Crystal & System & Functional & Remark & Gibbs energy barrier at 25 °C (largest rise from the reactants or any minimum reached first) [kJ/mol] \\
\hline
aqueous ring-opening hydrolysis of Si(OH)2NH(SiH2NH)2 (a cluster representing silicon nitride) via H3PO4-assisted Si–N cleavage at Si(OH)2-NH & +3 explicit H2O, 1 M etchant, associative route, 2nd alternative to the lowest route found & ωB97M-V/SMD//B3LYP-D4 & this method missed its lab check; ωB97M-V's Si-N barriers are far below those from measured etch rates & 45.5 \\
aqueous cleavage of the In-O bond of In(OH)2(H2O)-OZn(OH)(H2O)2 (a cluster model of an oxide of In, Ga, Zn or Sn, such as IGZO or ITO) by oxalic acid & 3 additional explicit waters, etchant concentration 1 mol L⁻¹, via initial coordination of the entering ligand to the metal, not the lowest route located & r2SCAN-D4/SMD//B3LYP-D4 & this method missed its lab check; the metal has fewer neighbors than in many solids, so may react far more easily than its film; the metal may hold too few waters; ωB97M-V's barriers on metals are below measured ones; forms with a further bridge, which can be much lower, were left out & 44.8 \\